HSE06 predicts that WZ GaAs (+3% biaxial strain in the (11-20) plane, other dimensions held) has an average electron effective mass of 0.04 mₑ. In experiments on unstrained GaAs (F-43m), the electron mass is 0.068 m_e (Γ valley). PBEsol predicts that Bi2YS4Cl in C2/m, monoclinic has an average electron effective mass of 0.24 mₑ. r2SCAN+D3(BJ) gives C6H6 in Pbca, orthorhombic (+2.25% biaxial strain in the (010) plane) an average electron effective mass of 1.80 mₑ. r2SCAN+D3(BJ) gives C22I14 in C2/m, monoclinic an average electron effective mass of 0.62 mₑ. r2SCAN predicts that SrCdGeSe4 in Ama2, orthorhombic has an average electron effective mass of 0.46 mₑ. r2SCAN gives BeTl2SiTe4 in Fmm2, orthorhombic an average electron effective mass of 0.43 mₑ. r2SCAN+D3(BJ) gives Sc2S3 in Fddd, orthorhombic (remark: doubtful) an average electron effective mass of 0.46 mₑ. TM gives wolframite-type ScTaO4 (+1.2% uniaxial strain along [010]) (remark: doubtful) an average electron effective mass of 1.92 mₑ. PBEsol predicts that Cu2ZnCl4 in I-42m, tetragonal has an average electron effective mass of 0.32 mₑ. rSCAN predicts that YSc3In2N6 in Amm2, orthorhombic (-2.4% biaxial strain in the (001) plane) (remark: doubtful) has an average electron effective mass of 0.39 mₑ. PBEsol gives ordered SrZr0.75Ti0.25O3 in P4/mmm, tetragonal (at 2 GPa) an average electron effective mass of 0.68 mₑ. optB86b-vdW predicts that C2H6N10S2 in P-1, triclinic has an average electron effective mass of 2.75 mₑ. PBEsol predicts that rhombohedral BiFeO3 (-2% biaxial strain in the (11-20) plane) has an average electron effective mass of 2.61 mₑ. rev-vdW-DF2 predicts that POBr3 in Aem2, orthorhombic has an average electron effective mass of 1.37 mₑ. r2SCAN gives ordered PbS0.75Te0.25 in C2/m, monoclinic (-0.75% uniaxial strain along [100]) an average electron effective mass of 0.16 mₑ. OFR2 predicts that Cd3GeS3Te in Amm2, orthorhombic has an average electron effective mass of 0.37 mₑ. MGGAC predicts that Ca2CrO3Br in P4/nmm (remark: not the ground state) has an average electron effective mass of 2.18 mₑ. r2SCAN predicts that Rb2AuRhF6 in Fm-3m, cubic has an average electron effective mass of 0.69 mₑ. PBEsol predicts that KNbO3 in P4mm (+1.8% shear strain between [110] and [001]) (remark: doubtful: the cells may differ in a second way, such as a distortion that only some of them made, so their differences needn't come from the stated change) has an average electron effective mass of 0.48 mₑ. r2SCAN gives CdPb5S2Se4 in P1, triclinic (on the lattice of CdHg5S2Se4) (remark: doubtful) an average electron effective mass of 0.37 mₑ. WC predicts that Sn4CdSe2Te3 in R3m, rhombohedral (remark: doubtful: the gap is so narrow that the bands may be inverted) has an average electron effective mass of 0.17 mₑ. EV93 gives ordered Zn0.4Mg0.6S0.8Se0.2 in R3m, rhombohedral an average electron effective mass of 0.27 mₑ. LDA predicts that C4H6 in C2/m has an average electron effective mass of 0.91 mₑ. r2SCAN gives Ag3TaSSe3 in R3m, rhombohedral an average electron effective mass of 0.53 mₑ.